[DFT-r2SCAN] cadmium perrhenate (P-3m1, trigonal): calculated minimum vertical gap between the valence and conduction bands = 4.77 eV